Simulation summary

Task: estimate the DFT-PBEsol result for tetragonal NiCoZrSi2 (space group I-4m2).
Answer: DOS within ~0.2 eV of E_F 0.706 states/eV per atom, spin polarization around the Fermi energy 9.85 % and maximum spin magnetic moment on a single atom 0.353 μB

Q: What does DFT-PBEsol give for a (001)-oriented surface of ullmannite-type PdSbS (9.4-Å-thick slab)?
A: The DOS within ~0.2 eV of E_F is 0.441 states/eV per atom.

Q: What does DFT-PBEsol give for a (010)-oriented surface of orthorhombic Hf3C2N (space group Immm) (4.6-Å-thick slab) (remark: doubtful)?
A: The DOS within ~0.2 eV of E_F is 0.207 states/eV per atom.

Task: estimate the DFT-PBEsol result for the (110) surface of CuSn4 (space group Ccce) (8.3 Å film).
Answer: DOS within ~0.2 eV of E_F 0.408 states/eV per atom

Task: estimate the PW91 result for orthorhombic SnCu2Au (space group Ama2).
Answer: DOS within ~0.2 eV of E_F 0.277 states/eV per atom

Task: estimate the LDA+SOC result for a film with its surfaces parallel to the (001) planes of LaSe (≈9 Å thick, La → Lu substitution at the outermost La sites).
Answer: DOS within ~0.2 eV of E_F 0.478 states/eV per atom

Q: What does DFT-PBEsol give for a (100)-oriented surface of monoclinic ordered W0.5Mo0.5Si2 (space group C2/m) (15.6-Å-thick slab)?
A: The DOS within ~0.2 eV of E_F is 0.289 states/eV per atom.

Q: What does DFT-PBEsol give for a (100)-oriented surface of tetragonal Ni2LaB2C (space group I4/mmm) (5.6-Å-thick slab)?
A: The DOS within ~0.2 eV of E_F is 0.472 states/eV per atom.

Q: What does vdW-DF-cx give for a sheet of VSe2 (space group P-3m1) (2 layers)?
A: The DOS within ~0.2 eV of E_F is 0.663 states/eV per atom, the spin polarization around the Fermi energy is -6.58 % and the maximum spin magnetic moment on a single atom is 0.457 μB.

Task: estimate the DFT (r2SCAN) result for a (010)-oriented surface of orthorhombic NiIrSi2 (space group Pmc21) (17.9-Å-thick slab).
Answer: DOS within ~0.2 eV of E_F 0.288 states/eV per atom

Task: estimate the DFT-PBE result for a (001)-oriented surface of orthorhombic FeNi (space group Cccm) (3.7-Å-thick slab).
Answer: DOS within ~0.2 eV of E_F 1.239 states/eV per atom, spin polarization around the Fermi energy -74.17 % and maximum spin magnetic moment on a single atom 2.916 μB

Q: What does r²SCAN+rVV10 give for the (100) surface of TiNiSi2 (space group Pmn21) (3.8 Å film)?
A: The DOS within ~0.2 eV of E_F is 0.522 states/eV per atom.

Q: What does PBE+D3(BJ) give for a two-dimensional (2D) nanosheet of rhombohedral ZrTiNTe2 (space group R3m) (3 ML)?
A: The DOS within ~0.2 eV of E_F is 0.405 states/eV per atom.

Task: estimate the DFT-PBEsol result for a film with its surfaces parallel to the (0001) planes of Al (≈12 Å thick, Al → Fe substitution at the outermost Al sites).
Answer: DOS within ~0.2 eV of E_F 1.139 states/eV per atom, spin polarization around the Fermi energy -57.15 % and maximum spin magnetic moment on a single atom 2.632 μB

Q: What does optB88-vdW give for a (110)-oriented surface of tetragonal CuAgTi4 (space group P4/mmm) (4.1-Å-thick slab)?
A: The DOS within ~0.2 eV of E_F is 1.611 states/eV per atom.

Task: estimate the revPBE result for a (010)-oriented surface of ZrGa2-type Al2Ti (6.1-Å-thick slab).
Answer: DOS within ~0.2 eV of E_F 0.439 states/eV per atom